crystal; space group; case; method; result
layered NbLiO2; -; -; DFT-PBEsol; static permittivity 14.5
VTa3S10; Pmm2; at 3 GPa; optB88-vdW; density of states within about 0.4 eV of the Fermi level 0.453 states/eV per atom